Simulation summary

crystal & space group & method & remark & alloy formation enthalpy from the P2/m parent compounds CoAgCu and CoAgRu [meV per atom] \\
\hline
Co$_4$Ag$_4$CuRu$_3$ & Cm, #8 & hybrid DFT (HSE06) & doubtful: it includes the strain energy of another functional's geometry & 27.73 \\
Co$_4$Ag$_4$Cu$_3$Ru & Cm, #8 & DFT (r2SCAN) & doubtful: the cell and its end members may not have kept one structure & 5.318 \\